compound	system	theory	remark	thermodynamic threshold (T = 0 K) [eV]
the gas-phase dissociative electron attachment e⁻ + SbO(OH)2 → SbO(OH)⁻ + OH	-	ωB97M-V//ωB97X-D3(BJ)	not checked against measurements	0.59
e + Mo(N2) → N2+ + Mo- + e (ion-pair production, gas phase)	-	B2GP-PLYP-D3(BJ)//ωB97X-D3(BJ)	not checked against measurements	15.01
gas-phase dissociative electron attachment e⁻ + P(NMe2)2 → P(NMe2) + NMe2⁻	-	B2GP-PLYP-D3(BJ)//ωB97X-D3(BJ)	not checked against measurements	2.31
gas-phase dissociative ionization e⁻ + nPrCHO → CH3CH2CHCHO⁺ (rearranged) + H + 2 e⁻	parent molecule: butanal	CCSD(T)//ωB97X-D3(BJ)	-	10.74
the gas-phase dissociative ionization e⁻ + C2HF → C2H⁺ + F + 2 e⁻	parent molecule: fluoroacetylene	B2GP-PLYP-D3(BJ)//ωB97X-D3(BJ)	this method's mean absolute error is over its lab check's limit	17.11
the gas-phase dissociative electron attachment e⁻ + Pd(allyl)2 → Pd(allyl)⁻ (rearranged) + allyl	-	B2GP-PLYP-D3(BJ)//ωB97X-D3(BJ)	not checked against measurements	2.14
dissociative electron ionisation of an isolated HOCO molecule into C(OH)⁺, atomic oxygen and 2 outgoing electrons	parent molecule: hydroxyformyl radical	PBE0-D3(BJ)//ωB97X-D3(BJ)	not checked against measurements	14.86
dissociative (e,2e) ionization of gas-phase Fe(CO) to CO⁺ and neutral Fe	-	B2GP-PLYP-D3(BJ)//ωB97X-D3(BJ)	not checked against measurements; a ground state's spin is unsure; the neutral has a lower form	14.34
loss of H⁻ from AlH2(SiH3) on gas-phase electron attachment to leave neutral AlH(SiH3)	-	B2GP-PLYP-D3(BJ)//ωB97X-D3(BJ)	not checked against measurements	2.90
gas-phase dissociative electron attachment e⁻ + CuH(dmap) → Cu(dmap)⁻ + H	dmap: 1-dimethylamino-2-propoxo	ωB97M-V//ωB97X-D3(BJ)	not checked against measurements	1.93
gas-phase dissociative ionization e⁻ + BEt2 → BEt⁺ (rearranged) + C2H5 + 2 e⁻	-	CCSD(T)//ωB97X-D3(BJ)	not checked against measurements	11.60
gas-phase dissociative electron attachment e⁻ + Hdmamp → CH2NMe2⁻ + (CH3)2COH	parent molecule: 1-dimethylamino-2-methyl-2-propanol	r2SCAN-D4//ωB97X-D3(BJ)	not checked against measurements	3.24
gas-phase dissociative electron attachment e⁻ + Me2NNH2 → (CH3)2NNH + H⁻	parent molecule: 1,1-dimethylhydrazine	r2SCAN-D4//ωB97X-D3(BJ)	not checked against measurements	2.48
gas-phase dissociative electron attachment e⁻ + Mo(cod)(CO) → Mo(cod)⁻ + CO	cod: 1,5-cyclooctadiene	ωB97M-V//ωB97X-D3(BJ)	not checked against measurements; a ground state's spin is unsure; spin-contaminated	0.90
gas-phase dissociative ionization e⁻ + SeMe(CF3) → SeMe + CF3⁺ + 2 e⁻	-	PBE0-D3(BJ)//ωB97X-D3(BJ)	not checked against measurements	11.73
loss of F⁻ from CFBrI on gas-phase electron attachment to leave neutral CBrI	-	CCSD(T)//ωB97X-D3(BJ)	not checked against measurements	0.82
gas-phase dissociative electron attachment e⁻ + CF3CF=CHF → CHF=CF⁻ + CF3	parent molecule: (Z)-1,2,3,3,3-pentafluoropropene	r2SCAN-D4//ωB97X-D3(BJ)	not checked against measurements	2.56
dissociative electron ionisation of an isolated TaCl2Br3 molecule into TaCl2Br2⁺, atomic bromine and 2 outgoing electrons	-	ωB97M-V//ωB97X-D3(BJ)	not checked against measurements	9.83
gas-phase dissociative ionization e⁻ + SiBr(OMe) → Si(OMe)⁺ + Br + 2 e⁻	-	B2GP-PLYP-D3(BJ)//ωB97X-D3(BJ)	not checked against measurements	10.06
gas-phase dissociative electron attachment e⁻ + SiMe2(NH2)2 → SiMe2(NH2) + NH2⁻	-	B2GP-PLYP-D3(BJ)//ωB97X-D3(BJ)	not checked against measurements	3.97
the gas-phase dissociative electron attachment e⁻ + MnMe → Mn + CH3⁻	-	PBE0-D3(BJ)//ωB97X-D3(BJ)	not checked against measurements; a ground state's spin is unsure	1.62
dissociative electron ionisation of an isolated RuClBr2 molecule giving neutral RuBr2, Cl⁺ and 2 outgoing electrons	-	B2GP-PLYP-D3(BJ)//ωB97X-D3(BJ)	not checked against measurements	15.46
gas-phase ion-pair formation e⁻ + ZnCl(NEtMe) → ZnCl⁻ + NEtMe⁺ (rearranged) + e⁻	-	r2SCAN-D4//ωB97X-D3(BJ)	not checked against measurements	6.01
gas-phase dissociative electron attachment e⁻ + ZnEt2(NCMe) → ZnEt(NCMe)⁻ (as loosely held pieces) + C2H5	NCMe: acetonitrile	B2GP-PLYP-D3(BJ)//ωB97X-D3(BJ)	not checked against measurements	1.82